Crystal  System  Method  Remark  Bond dissociation energy at 0 K [eV]
reaction GeH₂(C₂H₄)(g) → GeH(C₂H₄)(g) + H(g)  -  ωB97M-V//ωB97X-D3(BJ)  not checked against measurements  2.82
gas-phase dissociation SiMe3(OiPr) → SiMe3 + OiPr  -  r2SCAN-D4//ωB97X-D3(BJ)  not checked against measurements  4.78
the gas-phase dissociation In(NMe3) → In + NMe3  -  r2SCAN-D4//ωB97X-D3(BJ)  not checked against measurements  0.44
gas-phase dissociation AlMe2(OEt) → AlMe2 + OEt  -  ωB97M-V//ωB97X-D3(BJ)  not checked against measurements; a structure keeps a stray imaginary mode  5.02
In + Br dissociation channel of the isolated InBr molecule  -  CCSD(T)//ωB97X-D3(BJ)  not checked against measurements  3.82
the gas-phase dissociation Ir(O)H → IrH + O  -  r2SCAN-D4//ωB97X-D3(BJ)  not checked against measurements  5.14
the gas-phase dissociation BrF → Br + F  -  B2GP-PLYP-D3(BJ)//ωB97X-D3(BJ)  not checked against measurements  2.39
the gas-phase dissociation MoO2(Me-amd)2 → MoO(Me-amd)2 + O  Me-amd: N,N'-dimethylacetamidinato  r2SCAN-D4//ωB97X-D3(BJ)  not checked against measurements  5.53
gas-phase dissociation GeMeCl2 → GeCl2 + CH3  -  ωB97M-V//ωB97X-D3(BJ)  not checked against measurements  1.22
the gas-phase dissociation SnF3 → SnF2 + F  -  ωB97M-V//ωB97X-D3(BJ)  not checked against measurements  2.57
dissociation of gaseous InCl₃(AsH₃) into InCl₃ and AsH₃  -  ωB97M-V//ωB97X-D3(BJ)  not checked against measurements  0.57
gas-phase dissociation TiF4(OMe2) → TiF4 + Me2O  -  r2SCAN-D4//ωB97X-D3(BJ)  not checked against measurements  0.65
reaction MoO₂S(g) → MoOS(g) + O(g)  -  r2SCAN-D4//ωB97X-D3(BJ)  not checked against measurements  6.02
the gas-phase dissociation SiH2(NsBu2) → SiH(NsBu2) + H  -  r2SCAN-D4//ωB97X-D3(BJ)  not checked against measurements  2.34
gas-phase dissociation HfCp2Cl → HfCp2 + Cl  -  PBE0-D3(BJ)//ωB97X-D3(BJ)  not checked against measurements; a ground state's spin is unsure  5.37
dissociation of gaseous WO(NH₂) into WO and NH₂  -  CCSD(T)//ωB97X-D3(BJ)  not checked against measurements; a ground state's spin is unsure  3.76
gas-phase dissociation TiF4(NHMe2) → TiF3(NHMe2) + F  -  ωB97M-V//ωB97X-D3(BJ)  not checked against measurements  5.29
gas-phase dissociation GaCl3(py) → GaCl3 + pyridine  py: pyridine  B2GP-PLYP-D3(BJ)//ωB97X-D3(BJ)  not checked against measurements  1.59
the gas-phase dissociation CClBr2I → CClBr2 + I  -  PBE0-D3(BJ)//ωB97X-D3(BJ)  not checked against measurements  1.54
reaction SiOF₂(g) → SiF₂(g) + O(g)  -  r2SCAN-D4//ωB97X-D3(BJ)  not checked against measurements  5.42
the gas-phase dissociation CI4 → CI3 + I  -  r2SCAN-D4//ωB97X-D3(BJ)  not checked against measurements  1.33
the gas-phase dissociation N2H → NH + N  parent molecule: diazenyl radical  PBE0-D3(BJ)//ωB97X-D3(BJ)  not checked against measurements; the neutral has a lower form  6.04
reaction Rh(O)H(g) → RhO(g) + H(g)  -  B2GP-PLYP-D3(BJ)//ωB97X-D3(BJ)  not checked against measurements  2.48
gas-phase dissociation ZnEt(SH) → Zn(SH) + C2H5  -  r2SCAN-D4//ωB97X-D3(BJ)  not checked against measurements  2.65
dissociation of gaseous AsH₂(OH) into AsH₂ and OH  -  ωB97M-V//ωB97X-D3(BJ)  not checked against measurements  3.24
gas-phase dissociation AlPhCl → AlCl + Ph  -  CCSD(T)//ωB97X-D3(BJ)  not checked against measurements  1.90
dissociation of gaseous RuF₂(CO) into RuF₂ and CO  -  r2SCAN-D4//ωB97X-D3(BJ)  not checked against measurements  1.48
the gas-phase dissociation MoF5Cl → MoF5 + Cl  -  PBE0-D3(BJ)//ωB97X-D3(BJ)  not checked against measurements  2.03
dissociation of gaseous GaCl₃(C₂H₄) into GaCl₃ and C₂H₄  -  PBE0-D3(BJ)//ωB97X-D3(BJ)  not checked against measurements  0.48
gas-phase dissociation GaMe(NiPr2) → GaMe + NiPr2  -  r2SCAN-D4//ωB97X-D3(BJ)  not checked against measurements  1.50
reaction TaF₂Cl₃(g) → TaF₂Cl₂(g) + Cl(g)  -  r2SCAN-D4//ωB97X-D3(BJ)  not checked against measurements  4.15
dissociation of gaseous La(NH₂) into La and NH₂  -  PBE0-D3(BJ)//ωB97X-D3(BJ)  not checked against measurements; an atom's spin-orbit lowering may be too small  3.93